θ-CuAl2 asymmetric 31° (-5 -3 4)/(-3 2 1) GB with interstitial O, rank 80 among 88 sites, lowest MLIP energy first, solute density 0.91 nm⁻² by DFT-r2SCAN => shortest O-Al distance 1.83 Å, Voronoi volume of the O solute 9.6 Å³
interstitial O at the Σ7 (321)[-111] symmetric tilt grain boundary in CsCl-type RuAl, 3.0 solute atoms/nm² by DFT-r2SCAN => shortest O-Al distance 1.81 Å, shortest O-Ru distance 2.16 Å, Bader charge of the O solute -1.49 e, expansion normal to the boundary, relative to the clean one 0.22 Å
Ru2Al3 (I4/mmm), one O atom captured by the Ru monovacancy, nearest neighbors of O: 5 Al by DFT-r2SCAN => shortest O-Al distance 1.80 Å, distance of O from the nearest ideal Ru site (a vacated one) 1.33 Å
Σ5 (310)[001] symmetric tilt grain boundary in L1_2-type Al3Sc doped with interstitial oxygen, 0.95 solute atoms/nm² by DFT-r2SCAN => shortest O-Al distance 1.80 Å, shortest O-Sc distance 2.05 Å, expansion normal to the boundary, relative to the clean one 0.04 Å
asymmetric 52.2° Σ75 (3 -4 0)/(2 -11 10) grain boundary of CsCl-type NiAl with interstitial oxygen, rank 2 among 141 sites, lowest MLIP energy first, solute density 0.81 nm⁻² by DFT-r2SCAN (remark: may depend on the cell's size) => shortest O-Al distance 1.83 Å, Voronoi volume of the O solute 10.2 Å³
D513 Ni2Al3(11-20) / 3 O atoms per nm² / D513 Ni2Al3(11-20) junction, bottom-to-top order, close-packed directions parallel by DFT-r2SCAN (remark: an idealized interface) => shortest O-Al distance 1.90 Å, shortest O-Ni distance 3.19 Å
the D022 Al3Nb(112) / 7.3 O atoms per nm² / D022 Al3Nb(112) junction, listed from the bottom up, close-packed rows parallel, the two leads aligned by DFT-r2SCAN (remark: an idealized interface) => shortest O-Al distance 1.76 Å, shortest O-Nb distance 2.19 Å
Al (aluminum) (Fm-3m), substitutional-interstitial Mn-O pair (Mn on the Al site), 108-site supercell, pair separation 4.35 Å, 1 common host neighbor, O coordinated by 4 Al by DFT-r2SCAN => shortest O-Al distance 1.87 Å
MgAl2O4 (magnesium aluminate) (Fd-3m), (3 1 1) surface, spinel structure, 14.6 Å slab, relaxed in the 1×1 cell, a cut that shares one atomic plane's atoms between the two sides, with O outermost on both sides, on one of the slab's two faces, for the outermost O atom by DFT-r2SCAN (remark: may depend on the slab's thickness) => shortest O-Al distance (the lower of its 2 distinct values) 1.712 Å, shortest O-Al distance (the higher of its 2 distinct values) 1.72 Å
TiAlN2 (I41/amd), oxygen in an interstitial position, most stable site, O takes a site of N and pushes that atom out, O next to 2 Al and 3 Ti and 1 N, host N displaced off the lattice sites by DFT-r2SCAN => shortest O-Al distance 1.87 Å, shortest O-Ti distance 2.15 Å, shortest O-N distance 2.33 Å, distance of O from the nearest ideal N site (a vacated one) 0.32 Å
ScAl (Pm-3m), O migration by the interstitial mechanism, at the highest saddle for diffusion in three dimensions, O next to 1 Al and 2 Sc by DFT-r2SCAN => shortest O-Al distance 1.76 Å, shortest O-Sc distance 2.01 Å, distance of O from the nearest ideal Al site 1.38 Å, length of O's hop 2.38 Å